Computed values

According to LAK on r2SCAN geometries, an O atom (bonded to 2 Ga and 1 Zn; 3.39 Å from the defect) at interstitial H (charge -1; as H on metal; nearest metals Zn at 1.6 Å, In at 2.1 Å, Ga at 2.4 Å, Ga at 3.1 Å and Ga at 3.2 Å) in amorphous In-Ga-Zn oxide (In:Ga:Zn = 1:3:2) (remark: such values missed their lab check; a learned potential made the glass; usually not the lowest form at this charge; includes a lasting rearrangement of the glass) has a ¹⁷O QCC (C_Q) of 5.41 MHz.

At the r²SCAN level, an O atom (bonded to 1 Ga and 2 Zn; 3.17 Å from the defect) at an O vacancy holding one H (charge -1; as H on metal; the missing O was bonded to 4 Zn; nearest metals Zn at 1.6 Å, Zn at 1.8 Å, Zn at 1.9 Å, Zn at 2.1 Å and Zn at 2.9 Å) in amorphous Ga-Zn oxide (Ga:Zn = 1:2) (remark: such values missed their lab check; a learned potential made the glass; it may ionize in a larger cell; metals trap two of the electrons, and in HSE06 such forms are almost never as stable as charge +1) shows a ¹⁷O QCC (C_Q) of 3.17 MHz and a ηQ of 0.57.